Relaxed structures from a DFT study of Mo(CH2CHCH2)Cp(CO)2 adsorbed on Mo(110) precovered with 9.1 CO per nm²

They can include metastable forms and reference structures, such as a clean host or a free molecule. Learned potentials proposed many of the starting structures, and made any amorphous part.

A slab (C26H10Mo101O18), relaxed in rev-vdW-DF2 with the first 50 atoms held:
155
Lattice="13.6343 0 0 -4.5448 12.8545 0 0 0 25" pbc="T T F"
Mo 0 0 6
Mo 2.727 0 6
Mo 5.454 0 6
Mo 8.181 0 6
Mo 10.907 0 6
Mo -0.909 2.571 6
Mo 1.818 2.571 6
Mo 4.545 2.571 6
Mo 7.272 2.571 6
Mo 9.998 2.571 6
Mo -1.818 5.142 6
Mo 0.909 5.142 6
Mo 3.636 5.142 6
Mo 6.363 5.142 6
Mo 9.089 5.142 6
Mo -2.727 7.713 6
Mo 0 7.713 6
Mo 2.727 7.713 6
Mo 5.454 7.713 6
Mo 8.181 7.713 6
Mo -3.636 10.284 6
Mo -0.909 10.284 6
Mo 1.818 10.284 6
Mo 4.545 10.284 6
Mo 7.272 10.284 6
Mo 0.909 1.286 8.226
Mo 3.636 1.286 8.226
Mo 6.363 1.286 8.226
Mo 9.089 1.286 8.226
Mo 11.816 1.286 8.226
Mo 0 3.856 8.226
Mo 2.727 3.856 8.226
Mo 5.454 3.856 8.226
Mo 8.181 3.856 8.226
Mo 10.907 3.856 8.226
Mo -0.909 6.427 8.226
Mo 1.818 6.427 8.226
Mo 4.545 6.427 8.226
Mo 7.272 6.427 8.226
Mo 9.999 6.427 8.226
Mo -1.818 8.998 8.226
Mo 0.909 8.998 8.226
Mo 3.636 8.998 8.226
Mo 6.363 8.998 8.226
Mo 9.089 8.998 8.226
Mo -2.727 11.569 8.226
Mo 0 11.569 8.226
Mo 2.727 11.569 8.226
Mo 5.454 11.569 8.226
Mo 8.181 11.569 8.226
Mo 8.174 0.003 10.435
Mo 10.899 0.013 10.414
Mo 13.622 0.016 10.444
Mo 1.806 2.551 10.448
Mo 4.532 2.572 10.44
Mo 7.252 2.567 10.439
Mo 12.707 2.575 10.438
Mo 0.914 5.12 10.418
Mo 9.058 5.13 10.429
Mo 2.719 7.708 10.408
Mo -2.703 7.756 10.444
Mo 1.831 10.284 10.44
Mo 4.54 10.281 10.411
Mo -1.803 12.838 10.425
Mo 10.009 2.586 10.472
Mo 3.644 5.147 10.466
Mo 11.817 5.137 10.459
Mo 6.367 5.151 10.457
Mo 0.002 7.693 10.457
Mo 5.47 7.691 10.485
Mo 8.211 7.711 10.491
Mo -3.631 10.291 10.473
Mo -0.899 10.28 10.462
Mo 7.275 10.266 10.464
Mo 0.913 12.853 10.463
Mo 0.891 1.25 12.558
Mo 8.189 3.892 12.605
Mo -0.829 6.461 12.641
Mo 4.545 6.492 12.613
Mo 10.087 6.471 12.59
Mo 0.954 9.027 12.631
Mo 3.702 9.025 12.646
Mo 6.38 9.061 12.65
Mo -2.774 11.513 12.602
Mo 5.415 11.599 12.623
Mo 8.1 11.565 12.584
Mo 9.04 1.246 12.65
Mo 3.586 1.265 12.682
Mo 6.328 1.267 12.691
Mo 10.879 3.847 12.653
Mo -0.011 3.916 12.665
Mo 2.717 3.893 12.723
Mo 5.474 3.908 12.712
Mo 1.87 6.511 12.662
Mo -1.821 8.974 12.67
Mo 0.001 11.543 12.684
Mo 2.735 11.548 12.686
Mo 11.805 1.292 12.768
Mo 9.065 9.014 12.79
Mo 7.31 6.463 12.866
C 8.953 5.437 14.09
C 13.028 0.475 14.233
O 9.369 4.161 14.307
C -1.054 4.444 14.309
C 4.069 4.619 14.298
C -2.529 7.263 14.34
C 2.558 1.727 14.363
C 1.566 4.33 14.402
C 7.858 10.003 14.393
C -3.238 10.063 14.436
C -0.889 12.028 14.425
C 5.346 1.544 14.472
C 8.209 1.514 14.486
C 11.006 1.877 14.531
C 6.481 4.034 14.461
C 6.367 7.117 14.509
O -1.275 7.559 14.463
C 0.439 9.635 14.501
C 1.77 7.154 14.589
H 7.851 11.099 14.638
H -3.318 11.175 14.642
C 2.186 11.873 14.619
C 5.329 11.871 14.642
C 3.797 9.317 14.666
H 6.949 9.605 14.894
C 9.127 9.387 14.963
H -2.376 9.717 15.031
Mo 9.375 7.065 15.219
O 13.385 0.24 15.345
O -1.388 4.635 15.422
O 4.076 4.965 15.429
O 2.21 1.802 15.477
O 5.141 1.635 15.617
O 8.054 1.617 15.634
O 6.76 4.088 15.591
O 1.41 4.446 15.556
O 5.876 7.362 15.552
O 0.252 9.706 15.648
O -1.202 12.098 15.551
O 10.822 2.096 15.658
O 1.749 7.292 15.739
O 3.831 9.418 15.817
O 2.054 11.949 15.767
O 5.365 11.97 15.796
H 9.11 9.424 16.056
H 9.786 4.447 16.729
C 9.637 5.498 16.967
H -1.905 6.305 17.005
H 7.409 5.667 17.119
C 10.662 6.477 17.101
C 8.384 6.141 17.174
C 8.626 7.517 17.426
C 10.043 7.723 17.387
H 7.862 8.267 17.623
H 10.57 8.66 17.56

A slab (C26H10Mo101O18), relaxed in rev-vdW-DF2 with the first 50 atoms held:
155
Lattice="13.6343 0 0 -4.5448 12.8545 0 0 0 25" pbc="T T F"
Mo 0 0 6
Mo 2.727 0 6
Mo 5.454 0 6
Mo 8.181 0 6
Mo 10.907 0 6
Mo -0.909 2.571 6
Mo 1.818 2.571 6
Mo 4.545 2.571 6
Mo 7.272 2.571 6
Mo 9.998 2.571 6
Mo -1.818 5.142 6
Mo 0.909 5.142 6
Mo 3.636 5.142 6
Mo 6.363 5.142 6
Mo 9.089 5.142 6
Mo -2.727 7.713 6
Mo 0 7.713 6
Mo 2.727 7.713 6
Mo 5.454 7.713 6
Mo 8.181 7.713 6
Mo -3.636 10.284 6
Mo -0.909 10.284 6
Mo 1.818 10.284 6
Mo 4.545 10.284 6
Mo 7.272 10.284 6
Mo 0.909 1.286 8.226
Mo 3.636 1.286 8.226
Mo 6.363 1.286 8.226
Mo 9.089 1.286 8.226
Mo 11.816 1.286 8.226
Mo 0 3.856 8.226
Mo 2.727 3.856 8.226
Mo 5.454 3.856 8.226
Mo 8.181 3.856 8.226
Mo 10.907 3.856 8.226
Mo -0.909 6.427 8.226
Mo 1.818 6.427 8.226
Mo 4.545 6.427 8.226
Mo 7.272 6.427 8.226
Mo 9.999 6.427 8.226
Mo -1.818 8.998 8.226
Mo 0.909 8.998 8.226
Mo 3.636 8.998 8.226
Mo 6.363 8.998 8.226
Mo 9.089 8.998 8.226
Mo -2.727 11.569 8.226
Mo 0 11.569 8.226
Mo 2.727 11.569 8.226
Mo 5.454 11.569 8.226
Mo 8.181 11.569 8.226
Mo 5.476 0.001 10.414
Mo 8.182 0.009 10.418
Mo 10.907 0.009 10.417
Mo 13.61 0 10.447
Mo 1.796 2.585 10.445
Mo 4.524 2.554 10.449
Mo 7.269 2.575 10.41
Mo 0.909 5.131 10.441
Mo 6.364 5.148 10.44
Mo 9.056 5.135 10.424
Mo 2.707 7.708 10.42
Mo -2.709 7.752 10.441
Mo 1.819 10.289 10.431
Mo 4.529 10.278 10.416
Mo 2.728 0.007 10.451
Mo -0.902 2.567 10.456
Mo 10.02 2.587 10.466
Mo -1.809 5.136 10.471
Mo 3.643 5.152 10.472
Mo -0.001 7.701 10.458
Mo 5.456 7.689 10.501
Mo 8.206 7.716 10.488
Mo -3.632 10.287 10.476
Mo -0.909 10.287 10.451
Mo 7.266 10.258 10.466
Mo 3.633 1.249 12.593
Mo 9.029 1.227 12.642
Mo 8.171 3.866 12.582
Mo 4.54 6.452 12.603
Mo 10.07 6.452 12.6
Mo 0.908 9.009 12.63
Mo -2.761 11.501 12.632
Mo 2.694 11.539 12.648
Mo 8.076 11.534 12.584
Mo 5.4 11.602 12.617
Mo 0.924 1.225 12.692
Mo 6.326 1.226 12.672
Mo 10.864 3.833 12.667
Mo -0.005 3.873 12.744
Mo 2.748 3.856 12.682
Mo 5.474 3.854 12.656
Mo -0.846 6.466 12.658
Mo 1.848 6.456 12.678
Mo -1.843 8.984 12.686
Mo 3.66 9.041 12.674
Mo 6.365 9.046 12.659
Mo -0.046 11.521 12.654
Mo 11.797 1.269 12.76
Mo 7.275 6.426 12.836
Mo 9.043 8.987 12.79
C 8.894 5.418 14.092
C 12.849 0.462 14.343
C 1.954 0.603 14.32
O 9.265 4.138 14.328
C -1.067 4.665 14.293
C -2.543 7.29 14.317
C 5.406 0.77 14.435
C 3.619 3.281 14.422
C 7.845 9.954 14.393
C 8.174 1.279 14.496
C 10.954 1.971 14.467
C 0.823 3.188 14.482
C 6.316 3.676 14.481
C 2.621 5.907 14.474
O -1.298 7.637 14.458
C 1.455 8.43 14.503
C 4.419 8.995 14.541
C -3.25 10.026 14.464
C -0.308 10.85 14.542
C 6.269 6.64 14.564
H 7.848 11.048 14.636
C 5.492 11.874 14.639
H -3.309 11.127 14.701
C 2.594 11.241 14.676
H 6.946 9.548 14.9
C 9.11 9.341 14.963
H -2.407 9.653 15.063
Mo 9.356 7.039 15.212
O 2.281 0.379 15.425
O -1.381 4.863 15.415
O 13.048 0.195 15.479
O 5.17 0.653 15.571
O 10.761 2.213 15.592
O 0.975 3.022 15.627
O 3.78 3.069 15.558
O 6.609 3.647 15.607
O 2.884 5.792 15.604
O 5.769 6.604 15.621
O 8.029 1.291 15.65
O 1.536 8.322 15.659
O 4.656 9.035 15.683
O -0.467 10.604 15.67
O 2.546 11.159 15.825
O 5.586 11.966 15.789
H 9.073 9.371 16.057
H 10.113 4.48 16.671
C 9.793 5.485 16.931
H 7.566 5.295 16.961
C 8.447 5.919 17.078
H -1.904 6.604 17.099
C 10.645 6.606 17.146
C 8.457 7.311 17.386
C 9.825 7.723 17.451
H 7.58 7.931 17.563
H 10.194 8.719 17.691

A slab (C26H10Mo101O18), relaxed in rev-vdW-DF2 with the first 50 atoms held:
155
Lattice="13.6343 0 0 -4.5448 12.8545 0 0 0 25" pbc="T T F"
Mo 0 0 6
Mo 2.727 0 6
Mo 5.454 0 6
Mo 8.181 0 6
Mo 10.907 0 6
Mo -0.909 2.571 6
Mo 1.818 2.571 6
Mo 4.545 2.571 6
Mo 7.272 2.571 6
Mo 9.998 2.571 6
Mo -1.818 5.142 6
Mo 0.909 5.142 6
Mo 3.636 5.142 6
Mo 6.363 5.142 6
Mo 9.089 5.142 6
Mo -2.727 7.713 6
Mo 0 7.713 6
Mo 2.727 7.713 6
Mo 5.454 7.713 6
Mo 8.181 7.713 6
Mo -3.636 10.284 6
Mo -0.909 10.284 6
Mo 1.818 10.284 6
Mo 4.545 10.284 6
Mo 7.272 10.284 6
Mo 0.909 1.286 8.226
Mo 3.636 1.286 8.226
Mo 6.363 1.286 8.226
Mo 9.089 1.286 8.226
Mo 11.816 1.286 8.226
Mo 0 3.856 8.226
Mo 2.727 3.856 8.226
Mo 5.454 3.856 8.226
Mo 8.181 3.856 8.226
Mo 10.907 3.856 8.226
Mo -0.909 6.427 8.226
Mo 1.818 6.427 8.226
Mo 4.545 6.427 8.226
Mo 7.272 6.427 8.226
Mo 9.999 6.427 8.226
Mo -1.818 8.998 8.226
Mo 0.909 8.998 8.226
Mo 3.636 8.998 8.226
Mo 6.363 8.998 8.226
Mo 9.089 8.998 8.226
Mo -2.727 11.569 8.226
Mo 0 11.569 8.226
Mo 2.727 11.569 8.226
Mo 5.454 11.569 8.226
Mo 8.181 11.569 8.226
Mo 8.177 0.007 10.417
Mo 10.906 0.006 10.411
Mo -0.912 2.582 10.446
Mo 4.544 2.578 10.399
Mo 7.263 2.564 10.405
Mo 0.915 5.14 10.448
Mo 9.055 5.128 10.419
Mo 6.372 5.152 10.44
Mo 2.72 7.706 10.426
Mo -2.709 7.756 10.447
Mo 1.835 10.271 10.433
Mo 4.538 10.278 10.401
Mo -1.826 12.852 10.424
Mo 13.624 0.014 10.454
Mo 1.801 2.57 10.471
Mo 10.018 2.583 10.469
Mo -1.812 5.136 10.477
Mo 3.636 5.152 10.471
Mo 0.008 7.696 10.479
Mo 5.469 7.69 10.485
Mo 8.206 7.714 10.492
Mo -3.638 10.289 10.473
Mo -0.896 10.299 10.473
Mo 7.271 10.263 10.463
Mo 0.902 12.846 10.472
Mo 0.889 1.235 12.604
Mo 9.033 1.233 12.634
Mo 5.48 3.852 12.641
Mo 8.169 3.867 12.58
Mo 10.045 6.439 12.59
Mo 4.585 6.462 12.604
Mo 3.695 9.022 12.641
Mo 6.375 9.059 12.645
Mo -2.77 11.521 12.615
Mo 2.73 11.53 12.645
Mo 8.086 11.544 12.596
Mo -0.015 11.565 12.596
Mo 5.401 11.599 12.615
Mo 3.572 1.215 12.682
Mo 6.317 1.235 12.67
Mo 11.782 1.276 12.738
Mo 10.863 3.836 12.667
Mo -0.012 3.855 12.743
Mo 2.755 3.855 12.7
Mo -0.862 6.459 12.656
Mo -1.848 8.993 12.686
Mo 0.929 9.054 12.66
Mo 7.282 6.431 12.845
Mo 1.87 6.483 12.767
Mo 9.061 8.987 12.81
C 8.88 5.391 14.108
C 12.969 0.358 14.217
C 2.641 0.369 14.285
O 9.272 4.116 14.33
C -1.066 4.653 14.294
C 3.001 5.759 14.338
C 10.998 7.269 14.322
C 0.143 9.924 14.321
C 5.381 0.82 14.442
C 3.538 3.15 14.436
O -1.405 7.636 14.447
C 7.84 9.959 14.395
C 8.187 1.422 14.476
C 11.029 1.926 14.499
C 0.78 3.097 14.454
C 6.233 3.842 14.519
C 1.224 7.36 14.506
C -3.251 10.028 14.476
C 6.396 6.949 14.572
H 7.834 11.051 14.644
C 5.468 11.831 14.644
C 3.958 8.963 14.66
H -3.33 11.129 14.682
C 2.582 11.442 14.691
H 6.926 9.551 14.881
C 9.1 9.346 14.976
H -2.406 9.679 15.088
Mo 9.296 7.016 15.234
O 2.43 0.106 15.418
O 13.235 0.174 15.364
O -1.369 4.855 15.419
O 3.397 5.72 15.447
O -0.164 10.222 15.418
O 5.2 0.645 15.582
O 8.028 1.499 15.626
O 10.853 2.161 15.626
O 0.929 2.81 15.574
O 3.71 2.971 15.575
O 1.059 7.521 15.649
O 6.496 3.855 15.651
O 5.96 7.097 15.651
O 4.026 8.952 15.814
O 2.517 11.415 15.84
O 5.553 11.919 15.795
H 9.062 9.362 16.07
H 10.069 4.457 16.684
C 9.776 5.469 16.947
H -1.896 6.554 17.035
H 7.546 5.327 17.063
C 8.445 5.931 17.145
C 10.656 6.575 17.123
C 8.495 7.324 17.442
C 9.871 7.711 17.447
H 7.638 7.963 17.644
H 10.267 8.702 17.66

A slab (C26H10Mo101O18), relaxed in rev-vdW-DF2 with the first 50 atoms held:
155
Lattice="13.6343 0 0 -4.5448 12.8545 0 0 0 25" pbc="T T F"
Mo 0 0 6
Mo 2.727 0 6
Mo 5.454 0 6
Mo 8.181 0 6
Mo 10.907 0 6
Mo -0.909 2.571 6
Mo 1.818 2.571 6
Mo 4.545 2.571 6
Mo 7.272 2.571 6
Mo 9.998 2.571 6
Mo -1.818 5.142 6
Mo 0.909 5.142 6
Mo 3.636 5.142 6
Mo 6.363 5.142 6
Mo 9.089 5.142 6
Mo -2.727 7.713 6
Mo 0 7.713 6
Mo 2.727 7.713 6
Mo 5.454 7.713 6
Mo 8.181 7.713 6
Mo -3.636 10.284 6
Mo -0.909 10.284 6
Mo 1.818 10.284 6
Mo 4.545 10.284 6
Mo 7.272 10.284 6
Mo 0.909 1.286 8.226
Mo 3.636 1.286 8.226
Mo 6.363 1.286 8.226
Mo 9.089 1.286 8.226
Mo 11.816 1.286 8.226
Mo 0 3.856 8.226
Mo 2.727 3.856 8.226
Mo 5.454 3.856 8.226
Mo 8.181 3.856 8.226
Mo 10.907 3.856 8.226
Mo -0.909 6.427 8.226
Mo 1.818 6.427 8.226
Mo 4.545 6.427 8.226
Mo 7.272 6.427 8.226
Mo 9.999 6.427 8.226
Mo -1.818 8.998 8.226
Mo 0.909 8.998 8.226
Mo 3.636 8.998 8.226
Mo 6.363 8.998 8.226
Mo 9.089 8.998 8.226
Mo -2.727 11.569 8.226
Mo 0 11.569 8.226
Mo 2.727 11.569 8.226
Mo 5.454 11.569 8.226
Mo 8.181 11.569 8.226
Mo 0.011 0.015 10.441
Mo 2.733 0.011 10.432
Mo 5.461 0.011 10.434
Mo -1.796 5.141 10.442
Mo 3.625 5.16 10.446
Mo -0.008 7.72 10.425
Mo 2.707 7.739 10.438
Mo 10.892 7.732 10.418
Mo -0.921 10.302 10.447
Mo 1.788 10.294 10.416
Mo 4.536 10.252 10.431
Mo 3.659 12.849 10.437
Mo 6.394 12.831 10.424
Mo -0.894 2.58 10.474
Mo 1.807 2.583 10.464
Mo 4.534 2.589 10.453
Mo 7.254 2.57 10.452
Mo 9.978 2.552 10.45
Mo 0.903 5.138 10.461
Mo 6.375 5.118 10.482
Mo 9.073 5.136 10.472
Mo 5.464 7.669 10.457
Mo 8.187 7.718 10.482
Mo 7.285 10.274 10.457
Mo 9.985 10.292 10.454
Mo 9.119 1.25 12.551
Mo 6.404 1.298 12.594
Mo 10.835 3.806 12.594
Mo 5.446 3.916 12.642
Mo -0.927 6.426 12.611
Mo 4.525 6.427 12.569
Mo 10.062 6.397 12.568
Mo 3.642 9.042 12.577
Mo 2.74 11.58 12.6
Mo 0.939 1.259 12.7
Mo 3.663 1.28 12.677
Mo 11.855 1.286 12.726
Mo 2.727 3.873 12.702
Mo 1.837 6.484 12.659
Mo 9.065 8.944 12.738
Mo -1.827 8.978 12.651
Mo 0.915 9.01 12.681
Mo 6.285 8.989 12.67
Mo -2.776 11.527 12.698
Mo 8.152 11.5 12.698
Mo -0.027 11.565 12.672
Mo 5.482 11.617 12.682
Mo 0.014 3.909 12.785
Mo 7.314 6.434 12.776
Mo 8.069 3.789 12.871
C 11.257 5.231 14.123
C 4.68 0.682 14.327
C 11.015 2.345 14.299
C 6.136 6.97 14.332
C 8.823 7.124 14.265
C 1.874 0.635 14.416
C 7.988 2.017 14.375
C 3.501 3.246 14.45
O -1.058 5.242 14.383
C -1.065 8.224 14.369
C 1.918 8.543 14.378
C 5.403 9.581 14.399
C 12.817 0.76 14.466
C 2.559 5.878 14.455
C -2.572 10.611 14.508
C 0.278 10.796 14.535
H 7.037 1.477 14.645
C 0.752 3.307 14.58
C 8.183 10.884 14.638
C 2.926 11.672 14.627
C 5.662 12.347 14.563
C 6.506 3.885 14.745
O 8.845 8.347 14.707
H 8.789 1.432 14.857
H 5.815 3.07 15.005
C 7.891 3.406 14.972
Mo 9.453 5.361 15.043
H 6.236 4.802 15.272
O 5.702 6.982 15.432
O 5.008 0.628 15.457
O 10.802 2.497 15.457
O -0.83 7.935 15.482
O 2.297 8.514 15.486
O 5.082 9.681 15.52
O 2.097 0.505 15.557
O 12.982 0.672 15.618
O 3.712 3.11 15.592
O 2.815 5.77 15.588
O -2.597 10.366 15.649
O 0.861 3.193 15.731
O 0.309 10.62 15.682
O 5.707 12.593 15.699
O 8.127 10.679 15.772
O 2.975 11.749 15.778
H 8.308 3.434 15.985
H 10.674 7.793 16.402
C 10.228 6.847 16.691
H -1.657 5.447 16.774
C 10.909 5.613 16.892
H 8.061 7.395 16.898
C 8.841 6.64 16.963
C 9.947 4.642 17.274
C 8.669 5.285 17.322
H 10.155 3.599 17.493
H 7.72 4.82 17.585

A slab (C26H10Mo101O18), relaxed in rev-vdW-DF2 with the first 50 atoms held:
155
Lattice="13.6343 0 0 -4.5448 12.8545 0 0 0 25" pbc="T T F"
Mo 0 0 6
Mo 2.727 0 6
Mo 5.454 0 6
Mo 8.181 0 6
Mo 10.907 0 6
Mo -0.909 2.571 6
Mo 1.818 2.571 6
Mo 4.545 2.571 6
Mo 7.272 2.571 6
Mo 9.998 2.571 6
Mo -1.818 5.142 6
Mo 0.909 5.142 6
Mo 3.636 5.142 6
Mo 6.363 5.142 6
Mo 9.089 5.142 6
Mo -2.727 7.713 6
Mo 0 7.713 6
Mo 2.727 7.713 6
Mo 5.454 7.713 6
Mo 8.181 7.713 6
Mo -3.636 10.284 6
Mo -0.909 10.284 6
Mo 1.818 10.284 6
Mo 4.545 10.284 6
Mo 7.272 10.284 6
Mo 0.909 1.286 8.226
Mo 3.636 1.286 8.226
Mo 6.363 1.286 8.226
Mo 9.089 1.286 8.226
Mo 11.816 1.286 8.226
Mo 0 3.856 8.226
Mo 2.727 3.856 8.226
Mo 5.454 3.856 8.226
Mo 8.181 3.856 8.226
Mo 10.907 3.856 8.226
Mo -0.909 6.427 8.226
Mo 1.818 6.427 8.226
Mo 4.545 6.427 8.226
Mo 7.272 6.427 8.226
Mo 9.999 6.427 8.226
Mo -1.818 8.998 8.226
Mo 0.909 8.998 8.226
Mo 3.636 8.998 8.226
Mo 6.363 8.998 8.226
Mo 9.089 8.998 8.226
Mo -2.727 11.569 8.226
Mo 0 11.569 8.226
Mo 2.727 11.569 8.226
Mo 5.454 11.569 8.226
Mo 8.181 11.569 8.226
Mo 5.472 0.019 10.436
Mo 8.191 0.005 10.42
Mo 4.54 2.576 10.416
Mo 7.27 2.569 10.422
Mo 6.362 5.141 10.435
Mo 9.061 5.121 10.412
Mo 0.004 7.702 10.45
Mo 2.704 7.706 10.419
Mo -2.71 7.752 10.399
Mo -0.882 10.308 10.42
Mo 1.833 10.297 10.424
Mo 4.537 10.275 10.411
Mo 6.377 12.845 10.436
Mo -0.006 0.016 10.473
Mo 1.801 2.56 10.479
Mo 10.022 2.579 10.465
Mo 12.708 2.577 10.453
Mo -1.804 5.14 10.476
Mo 0.897 5.132 10.453
Mo 3.628 5.149 10.469
Mo 5.456 7.69 10.492
Mo 8.201 7.708 10.477
Mo -3.646 10.318 10.488
Mo 7.282 10.273 10.508
Mo -1.803 12.838 10.451
Mo 10.019 6.424 12.533
Mo 0.91 1.289 12.587
Mo 8.186 3.866 12.578
Mo 4.506 6.455 12.592
Mo -1.846 8.988 12.55
Mo 0.912 9.004 12.631
Mo 6.361 9.057 12.619
Mo -2.774 11.477 12.65
Mo 5.431 11.557 12.629
Mo 3.591 1.196 12.679
Mo 6.324 1.225 12.67
Mo 9.042 1.208 12.661
Mo 11.804 1.253 12.748
Mo 5.451 3.832 12.657
Mo 10.861 3.845 12.692
Mo 2.755 3.879 12.697
Mo -0.89 6.492 12.686
Mo 1.81 6.467 12.678
Mo 3.647 9.015 12.667
Mo -0.043 11.476 12.696
Mo 2.69 11.511 12.651
Mo -0.012 3.898 12.751
Mo 7.211 6.382 12.818
Mo 9.039 8.853 12.759
Mo 8.229 11.568 12.809
C 8.896 5.461 14.084
C 10.666 7.77 14.143
C -1.184 4.715 14.261
C 2.593 0.821 14.399
C 12.842 0.829 14.425
C 5.294 0.864 14.433
C 10.733 1.913 14.381
C 6.39 3.67 14.44
O 9.267 4.204 14.363
O -1.656 7.857 14.36
C 8.09 1.199 14.471
C 0.908 3.418 14.502
C 3.715 3.508 14.461
C 2.502 6.063 14.544
C 6.15 6.572 14.508
C -0.695 10.844 14.499
C 1.099 8.453 14.583
C 4.158 8.94 14.629
C 7.776 9.323 14.562
H 6.632 9.36 14.578
C 2.305 11.227 14.643
H -3.31 10.244 14.736
C 9.618 11.091 14.713
C 5.357 11.777 14.652
C 8.232 10.706 14.884
Mo 9.007 7.234 15.095
H -3.691 11.923 15.337
O -1.456 4.943 15.394
O 2.336 0.66 15.528
O 10.557 2.159 15.515
H 7.745 8.645 15.518
O 5.167 0.753 15.59
O 13.133 0.782 15.56
O 7.935 1.183 15.624
O 1.074 3.256 15.642
O 3.879 3.389 15.611
O 6.704 3.659 15.562
O 5.63 6.556 15.561
O -0.985 10.591 15.604
H 7.648 11.285 15.606
O 2.728 5.977 15.68
O 1.054 8.32 15.734
O 4.321 8.949 15.779
O 2.191 11.139 15.789
O 5.363 11.851 15.808
H 10.114 4.787 16.569
H -2.03 7.039 16.674
C 9.751 5.785 16.796
C 10.535 6.972 16.854
H 7.556 5.44 17.108
C 8.398 6.128 17.092
C 9.673 8.057 17.178
C 8.35 7.527 17.339
H 9.972 9.097 17.294
H 7.458 8.091 17.613
